{"formula": "amorphous indium gallium zinc oxide with an atomic ratio of In:Ga:Zn = 1:4:1", "case": "In atom (bonded to 5 O; to 6 O without the defect; 2.77 Å from the defect) at an O vacancy (charge +2; the missing O was bonded to 1 In, 1 Ga and 1 Zn; nearest metals Ga at 2.0 Å, Zn at 2.3 Å, In at 2.8 Å, Ga at 3.1 Å and Zn at 3.1 Å)", "xc": "DFT (r2SCAN)", "remark": "not checked against measurements; a learned potential made the glass; includes a lasting rearrangement of the glass; without the cell's charged background, about 0.2 eV higher per unit of positive charge; with the core hole its sign may differ", "initial-state ΔBE(In 1s) vs. the In mean in the defect-free film [eV]": 0.62, "initial-state In 1s core-level shift (CLS) from the same atom's binding energy in the pristine structure [eV]": 0.33}
{"formula": "GeH4 at the mono-Cl-terminated Si(111) surface, one Cl per topmost Si", "case": "molecularly adsorbed at 0.87 per nm²", "xc": "ωB97M-V//r2SCAN+rVV10", "remark": "not checked against measurements", "binding energy to the surface (negative if bound) [eV]": -0.17}
{"formula": "(101) surface of α-cristobalite SiO2 with 4.9 Q³ silanols/nm²", "case": "gain peak (mostly the O-H stretch of hydrogen-bonded OH2 bonded to La) in the infrared difference spectrum (after less before, reacting groups only, field normal to the surface, 20 cm-1 line width) of the step La-O-H* + Hf(NMe2)4 → La-O-Hf(NMe2)3* + HNMe2 (earlier: LaCp3 binds at O-H and loses Cp as CpH, then H2O replaces the grafted group's Cp with OH, releasing CpH (twice)), lateral cell size 1.6 nm²", "xc": "r2SCAN+rVV10", "remark": "such values missed their lab check in r2SCAN+rVV10; other bonds also changed, which the equation doesn't show; the product may have lower forms", "wave number (harmonic) [cm-1]": 3189}
{"formula": "monoclinic hafnia", "case": "Ta–Sn defect pair (Ta_Hf–Sn_Hf), total magnetization (μB): 1 for q = 0, 0 for q = -1", "xc": "hybrid DFT (HSE06)", "remark": "one charge is never the lowest (negative U)", "E(0/−) - E_VBM [eV]": 4.06, "E_CBM - E(0/−) [eV]": 1.66}
{"formula": "the reaction MoCp(CO)2(NO)* → MoCp(CO)(NO)* + CO* on Mo(321) precovered with 10.8 NH per nm²", "case": "1.67 nm² cell", "xc": "harmonic transition-state theory on optB88-vdW//rev-vdW-DF2", "remark": "the same calculation in rev-vdW-DF2 missed its lab check on clean surfaces' barriers; the saddle has no imaginary mode on a rigid slab; an earlier saddle may be higher; may be too fast, as any rise to the separated fragments isn't counted", "log10(sr) at 300 °C, with sr the reactive sticking coefficient without blocking by the layer": 0.0}
{"formula": "titanium trialuminide", "sg": "#139", "case": "substitutional Sc impurity at the Al site (Sc_Al), most favorable crystallographically distinct site", "xc": "optB86b-vdW on r2SCAN geometries", "remark": "not checked against measurements", "dissolution energy of Sc with elemental bulk Sc and Al as reference states [eV]": 0.45}
{"formula": "hexagonal La2O3, clean (0001) surface", "case": "ordered monolayer of the thiol C8H18S (R-SH → RS* + H*, R = octyl, H* on a surface anion), molecules packed at 3.74 per nm², 2 to a cell", "xc": "BEEF-vdW on rev-vdW-DF2 geometries", "remark": "this kind of calculation missed its lab check; such changes were mostly too negative; includes a rearrangement of the surface", "work function change upon coating (vacuum level shift, no band bending) [eV]": -0.32}
{"formula": "the aqueous cleavage of the Si-O bond of Si(OSiH3)2(OH)-OH (a cluster model of SiO2) by HF with H3PO4", "case": "3 further explicit waters, etchant at 1 mol/L, its parts already together, associative path", "xc": "LC-ωPBE-D3(BJ)/SMD//B3LYP-D4", "remark": "this method missed its lab check; in ωB97M-V/SMD it lies below a neighboring minimum, so is no barrier from that side", "ΔG of TS2 vs. separated reactants (H transfer, 25 °C) [kJ mol⁻¹]": 28.6}